Task: estimate the RPBE-D3//r²SCAN+rVV10 result for C2H6 on the chlorinated monoclinic HfO2 (-111) surface (Cl: 2.3 terminal, 6.9 bridging per nm²) (coverage 0.76 per nm², intact) (remark: not checked against measurements).
Answer: electronic adsorption energy ΔE_ads, exothermic negative -0.25 eV

Task: estimate the rev-vdW-DF2//r²SCAN+rVV10 result for the etch step *InF4 + HCl(g) → *InF4-Cl + H (on 1 F) (HCl splitting its H-Cl bond) on fluorinated bixbyite In2O3(111), with 10.1 F per nm² (1.78 nm² cell) (remark: not checked against measurements; the surface has many forms, and lower ones may exist).
Answer: E_ads = E(surface + reactant) − E(surface) − E(reactant) -0.37 eV

Task: estimate the ωB97X-D3(BJ) result for the reactant complex of the gas-phase protolysis Pt(CH3)2Cp(OH) + H2O → Pt(CH3)Cp(OH)2 + CH4 (singlet).
Answer: Pt–C distance (bond broken in the reaction) 2.05 Å, MBO of the Pt–C bond that breaks in the reaction 0.92, H–O distance (bond broken in the reaction) 0.99 Å, MBO of the H–O bond that breaks in the reaction 0.96, Pt–O distance (bond formed in the reaction) 3.67 Å and platinum-oxygen bond order from Mayer analysis for the bond that the reaction forms 0.03

Q: What does LDA on r²SCAN+rVV10 geometries give for the 180° polarization domain wall on the (010) plane of orthorhombic ZrO2 (space group No. 29, Pca2_1) (with the tetragonal pattern kept and the polar layers in register, strained across the polar axis by 0% along a and -1.5% along b) (remark: not checked against measurements; may be far too low, as this method favours a form midway through the step)?
A: The coherent domain-wall motion barrier per step, with O kept in its cation tetrahedron is 51.3 mJ/m².

Task: estimate the DFT-PBEsol result for the band of the O-H stretch of hydrogen-bonded OH bonded to Si (the higher in wavenumber of 2 such; one mode per cell) at the reacting site after the step Ge-O-H* + Hf(NMe2)4 → Ge-O-Hf(NMe2)3* + HNMe2 (earlier: GeCl4 binds at O-H and loses Cl as HCl, then H2O replaces the grafted group's Cl with OH, releasing HCl (three times)) on hydroxylated (101) face of α-cristobalite SiO2 with 4.9 OH nm⁻² present as single silanols (1.6 nm² cell) (remark: not checked against measurements; the product may have lower forms).
Answer: IR band intensity per simulation cell (electric field along the surface normal) 340 km/mol

Task: estimate the LAK on r²SCAN geometries result for an O atom (bonded to 3 In and 1 Zn; 3.16 Å from the defect) at interstitial H (charge -1; as H on metal; nearest metals Zn at 1.6 Å, In at 2.3 Å, In at 2.6 Å, Zn at 3.7 Å and Ga at 3.7 Å) in amorphous phase of In-Ga-Zn-O with 3:1:1 cation stoichiometry (remark: such values missed their lab check; a learned potential made the glass; usually not the lowest form at this charge; includes a lasting rearrangement of the glass).
Answer: NQCC C_Q for ¹⁷O 0.89 MHz

Q: What does HSE06 on r²SCAN geometries give for a Ga atom (bonded to 4 O; 3.77 Å from the defect) at an O vacancy holding one H (charge -1; as H on metal; the missing O was bonded to 2 In and 1 Ga; nearest metals Zn at 1.6 Å, Ga at 1.7 Å, In at 2.3 Å, In at 2.5 Å and In at 3.7 Å) in amorphous phase of In-Ga-Zn-O with 1:2:1 cation stoichiometry (remark: such values missed their lab check; a learned potential made the glass; metals trap two of the electrons, and in HSE06 such forms are almost never as stable as charge +1)?
A: The ⁷¹Ga quadrupole coupling constant (C_Q) is -15.0 MHz.

Q: What does DFT-r2SCAN give for an O vacancy holding one H (charge 0; as H on metal; the missing O was bonded to 2 Ga and 2 Zn; nearest metals Zn at 2.0 Å, Zn at 2.1 Å, Ga at 2.1 Å, Ga at 2.3 Å and Zn at 3.1 Å) in amorphous phase of In-Ga-Zn-O with 1:3:6 cation stoichiometry (remark: not checked against measurements; a learned potential made the glass; this form is never the stable one in HSE06)?
A: The standard deviation of the full EPR spectrum due to In, Ga and H hyperfine splittings is 54.0 mT, the rms width of the whole ESR spectrum from In, Ga and H hyperfine coupling with the dominant nucleus omitted is 11.4 mT and the spin participation ratio (as a fraction of a cell of about 150 atoms) is 0.051.

Q: What does DFT-PBEsol give for Na at the coincidence-site-lattice interface Cu(111)/bcc Ta(110) (one solute atom per 0.78 nm², matched at 14:10 surface cells, rotated by 10.2°, Ta strained by 3.1% and -2.7%) (remark: the same calculation in r2SCAN missed its lab check; an idealized interface, with no sites tried inside the Ta; the conductor would break within itself first)?
A: The Rice-Wang change in work of separation per solute atom, solute on the Ta fracture surface (negative if embrittling) is -2.47 eV.

Q: What does HSE06 ΔSCF on r²SCAN geometries give for an In atom (neighbours O at 2.14, 2.19, 2.23, 2.27 and 2.50 Å; H at 1.79 Å; nearest metal In at 3.30 Å; 1.79 Å from the defect) at interstitial H (charge -1; as H on metal; nearest metals In at 1.8 Å, In at 2.2 Å, In at 2.8 Å, In at 3.0 Å and In at 3.3 Å) in amorphous In-Zn oxide (In:Zn = 5:1) (remark: not checked against measurements; a learned potential made the glass; the structure isn't a minimum in HSE06; usually not the lowest form at this charge; without the cell's charged background, about 0.2 eV higher per unit of positive charge)?
A: The In 3d core-level shift (CLS) from the mean In binding energy in the pristine film is -0.11 eV.

Q: What does r²SCAN+rVV10 give for one Kr atom in glassy La2Si2O7 (at one cell's lowest site, centred 2.86 Å from the nearest atom of the undisturbed glass, closest contact Kr to O 3.01 Å, at rest) (remark: a learned potential made the glass)?
A: The highest harmonic vibrational wavenumber of the guest in the rigid glass is 110 cm-1, the guest harm. vib. freq. (2nd highest, glass fixed) is 100 cm-1 and the rigid-host harmonic frequency ω of guest mode 3 (in descending order of frequency) is 80 cm-1.

Q: What does CCSD(T)//ωB97X-D3(BJ) give for the gas-phase ligand exchange PtH2(CH3)Cp + BH3 → PtH3Cp + BH2CH3 (remark: not checked against measurements; a lower saddle may exist; part of the path wasn't followed, so the barrier may be higher; its basis overbinds saddles with such heavy atoms, so the barrier is probably too low)?
A: The enthalpy of activation at 298 K measured from the separated reactants along the singlet path is 69.4 kJ mol⁻¹.

Q: What does a mean-field microkinetic model on r²SCAN+rVV10//rev-vdW-DF2 (worse than guessing on published processes) give for thermal ALD of W on W(110) from WCl6, then chd (doses: 10 Pa for 2 s then 100 Pa for 10 s, with 5 s purges, chd: 1,3-cyclohexadiene) (remark: this model missed its lab check; no growth of W; that may be false, as this functional puts deposition too far uphill)?
A: The net W atom uptake per ALD cycle at 400 °C is 0.00 atoms/nm².

Task: estimate the ωB97X-D3(BJ) result for the gas-phase ligand exchange AlH(CH3)2 + (CH3)2NNH2 → AlH(CH3N(CH3)NH)(CH3) + CH4.
Answer: length of the reacting Al–C bond in the first reactant 1.95 Å, Mayer bond order of the reacting Al-C bond in the first reactant 1.06, Al Hirshfeld charge (first reactant) 0.55 e, length of the reacting H–N bond in the second reactant 1.01 Å and Mayer bond order of the reacting H-N bond in the second reactant 0.99

Q: What does PBEsol ΔSCF on r²SCAN+rVV10 geometries give for a surface Ta atom (bonded to 10 Ta, and to Cl and Al of the adsorbate; level with the adsorbate-free surface's top heavy atom) beside reacted AlMe2Cl (split into C2H5Al (on Ta), H (on Ta) and Cl (on Ta)) on bare Ta(110) (coverage 0.81 per nm²) (remark: its lab check passed, but had no case like this; other products may be lower)?
A: The Ta 4f7/2 binding energy (referenced to the Fermi level, calibrated to one measured line) is 21.98 eV and the Ta 4f7/2 relative binding energy (substrate line set to zero) is 0.41 eV.

Task: estimate the DFT-HSE06 result for the complex formed by a vanadium-for-silicon substitution and a sulfur-for-carbon substitution in 4H-SiC (4H polytype, charge +1, spin 1, on the quasi-cubic site of C and the quasi-cubic site of Si, about C3v symmetry, nucleus: Si with 4 C at 1.85 to 1.93 Å, 2.71 Å from the atom with the most spin, mean of 3 alike) (remark: the isotropic part lacks core polarization).
Answer: smallest-magnitude principal value of the ²⁹Si hyperfine tensor -16.6 MHz, ²⁹Si principal hyperfine coupling constant (intermediate in magnitude) -17.3 MHz and ²⁹Si principal hyperfine coupling constant of largest magnitude -19.5 MHz